Calculated properties

the reaction SiH3CH3* → CH3* + SiH3* on Si-terminated NiSi2(111) precovered with 1.7 PF3 per nm², 1.15 nm² cell by rev-vdW-DF2 (remark: this method missed its lab check on clean surfaces' barriers; it binds differently on the clean surface) -> transition-state energy relative to that on the clean surface, both referenced to the gas phase -0.08 eV
a-Al2O3 with OH coverage of 7.2 nm⁻², C atom (in a molecule with no bond to the surface; bonded to H and 2 C; one of 5 alike) of intact adsorbed PhSH, coverage 0.90 per nm² by HSE06 ΔSCF on r²SCAN+rVV10 geometries (remark: not checked against measurements; one small patch, and a learned potential made the glass; the surface is metastable, as it has a lower form) -> core-level C 1s binding-energy shift (relative to C bonded to H and 2 C in gaseous PhSH, a mean over 5 such atoms) -0.19 eV
hydroxylated α-cristobalite SiO2(101) (single silanols, 4.9 OH/nm²), reaction Y-O-H* + Zr(NMe2)4 → Y-O-Zr(NMe2)3* + HNMe2 (next cycle's ligand exchange; following O-H* + YCp3 → O-Y(C5H5)2* + CpH and then O-Y(C5H5)2* + H2O → O-Y(C5H5)(OH)* + CpH and then O-Y(C5H5)(OH)* + H2O → O-Y(OH)2* + CpH; the grafted Y is bonded to three O and one OH of the surface), 1.63 nm² cell by HSE06-D3(BJ)//r²SCAN+rVV10 (remark: a surface group had already gained or lost an atom, unlike in the equation; the starting fragment isn't quite the equation's) -> E_LUMO of the reacted slab vs. vacuum (any gas-phase product removed) -0.88 eV
intermediate in the gas-phase formation of WH2(O)2 and BH2Cl from WH(O)2Cl and BH3 via ligand exchange, singlet, with both the old and the new bonds by r²SCAN-D4//ωB97X-D3(BJ) (remark: not checked against measurements) -> enthalpy relative to the separated reactants at 298 K -81.5 kJ mol⁻¹
hydroxylated Y2O3 (bixbyite) (111), 3.1 bridging OH/nm^2, reaction O-H* + InMe3 → O-InMe2* + CH4 (first ligand exchange), 1.94 nm² cell by r²SCAN+rVV10 -> Bader charge of reacting H (TS) 0.42 e, Bader charge of reacting In (TS) 1.39 e, Bader charge of reacting C (TS) -0.40 e
4H-SiC, chlorine–titanium defect pair (Cl_C–Ti_Si), 4H polytype, charge 0, spin 1/2, on the quasi-cubic site of C and the quasi-cubic site of Si, about Cs symmetry, nucleus: Si with 3 C at 1.82 to 1.84 Å and 1 Cl at 2.24 Å, 3.84 Å from the atom with the most spin, mean of 2 alike by PBEsol on HSE06 geometries (remark: the ground state is unsure) -> site spin magnetisation (Voronoi-cell integration) 0.017 electrons
hydroxylated anatase TiO2(001) at a terminal OH coverage of 4.7 nm⁻², O atom (in Br2HOTi; bonded to H and Ti, and to Ti of the surface) of the adsorbed product of the step O-TiBr3* + H2O → O-TiBr2(OH)* + HBr (earlier: TiBr4 binds at O-H and loses Br as HBr), coverage 0.78 per nm² by r²SCAN ΔSCF on r²SCAN+rVV10 geometries (remark: not checked against measurements; the real surface's full reconstruction is left out; the product may have lower forms) -> oxygen 1s core-electron binding energy shift (ΔCEBE) from O bonded to 2 H in gaseous H2O -2.61 eV, O 1s CLS in the initial-state approximation, relative to O bonded to 2 H in an isolated H2O molecule 1.04 eV, final-state relaxation contribution to the O 1s chemical shift from oxygen bonded to 2 hydrogen atoms in the free H2O molecule -3.65 eV
bare Co(0001), C atom (bonded to H, 2 C and Pt) of intact adsorbed Pt(MeCp)Me3, coverage 1.19 per nm² by r²SCAN+rVV10 (remark: at best metastable, as a reacted form is lower) -> interatomic distance between bonded C and H atoms 1.08 angstrom, minimum bond distance r_min(C–C) 1.41 angstrom, longest C–C bond length 1.44 angstrom, interatomic distance between bonded C and Pt atoms 2.32 angstrom, height relative to the topmost heavy atom of the surface before adsorption 3.0 angstrom
m-ZrO2, nitrogen–tantalum defect pair (N_O–Ta_Zr), charge +1, spin 1/2, on the O site with 3 Zr at a mean 2.09 Å, about C1 symmetry, nucleus: O with 3 Zr at 2.06 to 2.15 Å, 2.82 Å from the atom with the most spin by r²SCAN on HSE06 geometries (remark: this charge is never the stable one; in a test radical the isotropic part was over 25% off the all-electron value) -> ¹⁷O A_iso -6.80 MHz, electron–nuclear dipolar coupling constant T for ¹⁷O (A∥ = A_iso + 2T) -4.52 MHz
W [Pm-3n], vacancy-assisted silver migration, on W's site, paired with a vacancy of W by RPBE on r²SCAN geometries (remark: not checked against measurements) -> migration barrier in all three dimensions 2.96 eV, highest saddle-point energy for solute jumps, relative to the most stable solute–vacancy pair 1.70 eV, solute–vacancy binding energy (positive = attractive) 0.42 eV
amorphous WO3, reaction W-O + H2 → W-H + H-O of one molecule with one W-O bond, at one 1.83 Å bond picked as typical, with the attacked W bonded to 6 O, and the leaving O to 2 W at an angle of 112° to the bond by r²SCAN on r²SCAN+rVV10 geometries (remark: barely checked against measurements; a learned potential made the glass; its cells are open ones, with large voids; probably about 0.2 eV too low, to judge by coupled cluster on molecules; the search is unsure in glasses with a metal; reducing the cations instead may be far more favourable; the attacked bond doesn't fully break) -> transition-state energy relative to the gas-phase molecule and pristine glass 1.72 eV, activation energy E_a from the lowest-energy pre-reaction state at the bond 1.74 eV
N1 Zr1 [Fm-3m], vacancy-assisted rhodium migration, on N's site, paired with a vacancy of N by RPBE on r²SCAN geometries (remark: not checked against measurements; activation energies built on it missed their lab check) -> migration barrier in all three dimensions 3.04 eV, highest saddle-point energy for solute jumps, relative to the most stable solute–vacancy pair 2.10 eV
reaction Ru(C6H6)(chd)* → Ru(chd)* + C6H6* on Ru(0001) precovered with 7.5 CO per nm², 1.59 nm² cell, chd: 1,3-cyclohexadiene by harmonic transition-state theory on optB88-vdW//rev-vdW-DF2 (remark: the same calculation in rev-vdW-DF2 missed its lab check on clean surfaces' barriers; the path may rise further; only an estimate, as no saddle converged; may be too fast, as any rise to the separated fragments isn't counted) -> base-10 logarithm of the forward reaction rate constant in s⁻¹ at 200 °C 3.5, base-10 logarithm of the forward reaction rate constant in s⁻¹ at 300 °C 5.0, base-10 logarithm of the forward reaction rate constant in s⁻¹ at 400 °C 6.0
amorphous In-Ga-Zn oxide (In:Ga:Zn = 5:1:6), O atom (bonded to 2 In and 2 Zn; 2.85 Å from the defect) (the lower in coupling of 2 such) at an O vacancy with one H 2.4 Å away (charge -1; as H on metal; the missing O was bonded to 1 In and 2 Zn; the metals nearest to the vacant site are Zn at 1.5 Å, Zn at 1.6 Å, In at 2.4 Å, Zn at 2.8 Å and Zn at 2.9 Å) by r²SCAN (remark: such values missed their lab check; a learned potential made the glass; it may ionize in a larger cell; metals trap two of the electrons, and in HSE06 such forms are almost never as stable as charge +1) -> nuclear quadrupole coupling constant C_Q of ¹⁷O -3.39 MHz, electric field gradient asymmetry parameter 0.74
Bi at an Ru site in a-Ru50Ta50, mean over sites by r²SCAN (remark: a learned potential made the glass) -> Bader effective charge of Bi, positive for electron loss -0.30 e, QTAIM atomic volume of Bi 20.1 Å³, μ(Bi) 0 μ_B, d_NN of Bi 2.69 angstrom
SiH3SiH* dissociation into SiH3* + SiH* on ScSi(010) with a mixed Sc/Si termination (c < a < b) by r²SCAN+rVV10//rev-vdW-DF2 (remark: not checked against measurements) -> ΔE of reaction with adsorbates at infinite separation -0.40 eV